DFT results

| compound | case | method | remark | O 1s binding energy shift in the initial-state approximation, relative to the O mean in the pristine film [eV] | initial-state contribution to the O 1s binding energy shift, referenced to the same atom with no defect present [eV] |
|---|---|---|---|---|---|
| amorphous InGaZnO4 | O atom (bonded to 1 In and 2 Ga; 3.55 Å from the defect) at interstitial H (charge -1; as a hydroxyl; nearest metals Ga at 2.6 Å, Zn at 2.6 Å, Zn at 2.8 Å, In at 2.9 Å and In at 3.1 Å) | DFT-r2SCAN | not checked against measurements; a learned potential made the glass; metals trap two of the electrons, and in HSE06 such forms are almost never as stable as charge +1; without the cell's charged background, about 0.2 eV higher per unit of positive charge; with the core hole its sign may differ | 0.27 | 0.15 |
| In-Ga-Zn oxide (amorphous, 1:4:1 metal atomic ratio) | O atom (bonded to 3 Ga; to 3 Ga and 1 Zn without the defect; 2.95 Å from the defect) at an O vacancy holding two H (charge 0; as two H on metals; the missing O was bonded to 1 In and 2 Ga; nearest metals Ga at 2.1 Å, Ga at 2.4 Å, In at 2.5 Å, Ga at 2.9 Å and Ga at 3.3 Å) | DFT-r2SCAN | not checked against measurements; a learned potential made the glass; with the core hole its sign may differ | 0.24 | -0.16 |
| amorphous In-Zn oxide (In:Zn = 1:1) | O atom (bonded to 1 In and 3 Zn; 2.73 Å from the defect) at an O vacancy (charge +2; the missing O was bonded to 1 In and 3 Zn; nearest metals Zn at 1.9 Å, In at 2.1 Å, Zn at 2.2 Å, Zn at 3.1 Å and Zn at 3.2 Å) | DFT-r2SCAN | not checked against measurements; a learned potential made the glass; without the cell's charged background, about 0.2 eV higher per unit of positive charge; with the core hole its sign may differ | 0.10 | 0.25 |
| In-Ga-Zn oxide (amorphous, 2:1:1 metal atomic ratio) | O atom (bonded to 2 In and 1 Zn; 3.77 Å from the defect) at interstitial H (charge -1; as a hydroxyl; nearest metals Zn at 2.3 Å, In at 2.6 Å, In at 2.7 Å, In at 3.0 Å and In at 3.0 Å) | DFT-r2SCAN | not checked against measurements; a learned potential made the glass; it may ionize in a larger cell; metals trap two of the electrons, and in HSE06 such forms are almost never as stable as charge +1; without the cell's charged background, about 0.2 eV higher per unit of positive charge; with the core hole its sign may differ | -0.39 | -0.06 |
| Ga2O3 in the amorphous phase | O atom (bonded to 3 Ga; 3.74 Å from the defect) at an O vacancy holding one H (charge -1; as H on metal; the missing O was bonded to 3 Ga; nearest metals Ga at 1.7 Å, Ga at 1.8 Å, Ga at 2.5 Å, Ga at 3.0 Å and Ga at 3.7 Å) | DFT-r2SCAN | not checked against measurements; a learned potential made the glass; metals trap two of the electrons, and in HSE06 such forms are almost never as stable as charge +1; without the cell's charged background, about 0.2 eV higher per unit of positive charge; with the core hole its sign may differ | -0.14 | -0.32 |
| In-Ga-Zn oxide (amorphous, 1:3:6 metal atomic ratio) | O atom (bonded to 4 Zn; 2.99 Å from the defect) at interstitial H (charge -1; as H on metal; nearest metals Zn at 1.7 Å, Zn at 1.7 Å, Ga at 2.6 Å, Zn at 2.7 Å and Ga at 3.0 Å) | DFT-r2SCAN | not checked against measurements; a learned potential made the glass; usually not the lowest form at this charge; without the cell's charged background, about 0.2 eV higher per unit of positive charge; with the core hole its sign may differ | -0.34 | -0.15 |
| a-InZnO (In:Zn = 1:3) | O atom (bonded to 2 In and 2 Zn; to 1 In and 3 Zn without the defect; 2.68 Å from the defect) at an O vacancy (charge +2; the missing O was bonded to 1 In and 3 Zn; nearest metals Zn at 2.1 Å, In at 2.2 Å, Zn at 2.3 Å, Zn at 2.4 Å and In at 3.4 Å) | DFT-r2SCAN | not checked against measurements; a learned potential made the glass; includes a lasting rearrangement of the glass; without the cell's charged background, about 0.2 eV higher per unit of positive charge; with the core hole its sign may differ | 0.36 | 0.20 |
| amorphous In-Ga-Zn oxide (In:Ga:Zn = 10:1:1) | O atom (bonded to 3 In and 1 Ga; 3.83 Å from the defect) at interstitial H (charge -1; as a hydroxyl; nearest metals In at 2.5 Å, In at 2.6 Å, In at 2.8 Å, In at 2.8 Å and Zn at 3.4 Å) | DFT-r2SCAN | not checked against measurements; a learned potential made the glass; it may ionize in a larger cell; metals trap two of the electrons, and in HSE06 such forms are almost never as stable as charge +1; without the cell's charged background, about 0.2 eV higher per unit of positive charge; with the core hole its sign may differ | -0.26 | -0.04 |
| amorphous In2O3 | O atom (bonded to 4 In; 3.12 Å from the defect) at interstitial H (charge +1; as a hydroxyl; nearest metals In at 2.6 Å, In at 2.6 Å, In at 2.6 Å, In at 3.1 Å and In at 3.5 Å) | DFT-r2SCAN | not checked against measurements; a learned potential made the glass; without the cell's charged background, about 0.2 eV higher per unit of positive charge; with the core hole its sign may differ | 0.17 | -0.02 |
| a-GaZnO (Ga:Zn = 5:1) | O atom (bonded to 3 Ga; 3.60 Å from the defect) at interstitial H (charge +1; as a hydroxyl; nearest metals Ga at 2.5 Å, Ga at 2.5 Å, Zn at 2.6 Å, Zn at 2.9 Å and Ga at 3.1 Å) | DFT-r2SCAN | not checked against measurements; a learned potential made the glass; without the cell's charged background, about 0.2 eV higher per unit of positive charge; with the core hole its sign may differ | 0.17 | 0.15 |
| amorphous In-Ga-Zn oxide (In:Ga:Zn = 2:2:1) | O atom (bonded to 1 In and 2 Zn; 3.98 Å from the defect) at interstitial H (charge -1; as H on metal; nearest metals Zn at 1.6 Å, In at 2.0 Å, In at 3.3 Å, Ga at 3.4 Å and In at 3.6 Å) | DFT-r2SCAN | not checked against measurements; a learned potential made the glass; usually not the lowest form at this charge; includes a lasting rearrangement of the glass; without the cell's charged background, about 0.2 eV higher per unit of positive charge; with the core hole its sign may differ | -0.72 | -0.09 |
| In-Ga-Zn oxide (amorphous, 1:1:2 metal atomic ratio) | O atom (bonded to 2 In and 1 Zn; 3.17 Å from the defect) at an O vacancy holding one H (charge +1; as H on metal; the missing O was bonded to 1 In, 1 Ga and 2 Zn; nearest metals Zn at 1.9 Å, Zn at 1.9 Å, In at 2.3 Å, Ga at 2.9 Å and Ga at 3.6 Å) | DFT-r2SCAN | not checked against measurements; a learned potential made the glass; without the cell's charged background, about 0.2 eV higher per unit of positive charge; with the core hole its sign may differ | -0.14 | 0.26 |
| In-Ga-Zn oxide (amorphous, 5:1:6 metal atomic ratio) | O atom (bonded to 2 In and 1 Zn; to 2 In and 2 Zn without the defect; 1.79 Å from the defect) at an O vacancy (charge +2; the missing O was bonded to 2 In and 2 Zn; nearest metals In at 2.5 Å, Zn at 2.6 Å, Zn at 2.6 Å, Zn at 2.6 Å and In at 2.7 Å) | DFT-r2SCAN | not checked against measurements; a learned potential made the glass; without the cell's charged background, about 0.2 eV higher per unit of positive charge; with the core hole its sign may differ | 0.10 | 0.06 |